First-principles data

Q: What does DFT-r2SCAN give for Zn at the symmetric [1-100] tilt grain boundary with (11-21) boundary plane in hcp Ru (substituting on the most compressed Ru site, one solute atom per 0.84 nm²) (remark: this method missed its lab check)?
A: The energy of the segregated solute minus that of the solute on a substitutional site in bulk Ru is -0.25 eV.

Q: What does transition-state theory on r2SCAN+rVV10 give for the reaction H* + H* → H2(g) (recombinative desorption) at neighbouring atoms of two dimers in one row (Ge-H and Ge-H) on otherwise clean Ge(001)-2×1 with an in-plane strain of +1.5% (2.64 nm² cell) (remark: this method missed its lab check on barriers)?
A: The log10(k/s⁻¹) at 300 °C is 0.2, the log10(k/s⁻¹) at 400 °C is 2.2 and the log10(k/s⁻¹) at 500 °C is 3.6.

Task: estimate the PBE0-D3(BJ) result for the gas-phase reaction Rh(C5Me5)(chd) + H2 → RhH(chd) + C5Me5H (chd: 1,3-cyclohexadiene).
Answer: transition-state imaginary wavenumber (magnitude) 1010 cm-1, d‡(H···H), breaking bond 1.172 angstrom, breaking Rh-C bond length in the transition state 2.635 angstrom, C-H distance of the forming bond at the TS 1.522 angstrom and Rh-H distance of the forming bond at the TS 1.620 angstrom

Q: What does DFT-r2SCAN give for an In atom (bonded to 6 O; 2.62 Å from the defect) at interstitial H (charge +1; as a hydroxyl; nearest metals In at 2.6 Å, In at 2.6 Å, In at 2.9 Å, In at 3.0 Å and In at 3.2 Å) in In$_2$O$_3$ in the amorphous state (remark: not checked against measurements; a learned potential made the glass; without the cell's charged background, about 0.2 eV higher per unit of positive charge; with the core hole its sign may differ)?
A: The In 1s binding energy shift without final-state effects, relative to the In average in the defect-free film is -0.13 eV and the change in the atom's initial-state In 1s binding energy on introducing the defect is 0.06 eV.

Q: What does r2SCAN molecular dynamics give for the recoil ejection of SiH3 from the surface of Si(111), with one H on each top Si atom, then modified (added H: 6.9 per nm²) (kick along the outward normal to the group SiH3 as a whole, which has 1 Si-Si bond to the surface and whose Si lies 0.68 Å below the highest atom, 1.15 nm² cell at 0 K, one trajectory after a recoil of 3.853 eV)?
A: The instantaneous restoring force experienced by the SiH$_3$ moiety at time 12.41 fs is 2.03 eV/Å, the instantaneous restoring force experienced by the SiH$_3$ moiety at time 24.79 fs is 1.90 eV/Å, the instantaneous restoring force experienced by the SiH$_3$ moiety at time 40.15 fs is 1.60 eV/Å, the instantaneous restoring force experienced by the SiH$_3$ moiety at time 59.95 fs is 0.86 eV/Å and the instantaneous restoring force experienced by the SiH$_3$ moiety at time 88.55 fs is 0.38 eV/Å.

Task: estimate the LAK on r2SCAN geometries result for an O atom (bonded to 2 In and 2 Zn; 3.72 Å from the defect) at interstitial H (charge +1; as a hydroxyl; nearest metals In at 2.6 Å, Zn at 2.6 Å, In at 2.7 Å, In at 2.8 Å and Ga at 3.2 Å) in a-In–Ga–Zn–O with cation ratio In:Ga:Zn = 4:1:1 (remark: such values missed their lab check; a learned potential made the glass).
Answer: ¹⁷O quadrupole coupling constant (C_Q) -1.95 MHz

Task: estimate the HISS result for an O vacancy in amorphous Ga-Zn oxide (Ga:Zn = 1:2) (156-atom sample no. 6, Fermi level at the conduction band minimum, against ½O2) (remark: a learned potential made the glass; not checked against measurements).
Answer: E$_{form}$ (q = +2, most stable site) 4.68 eV

Task: estimate the rev-vdW-DF2 result for CH$_3$CC(ads) → CH$_2$CC(ads) + H(ads) on the Mo(110) surface (remark: this method missed its lab check).
Answer: activation barrier relative to the adsorbed reactant 0.70 eV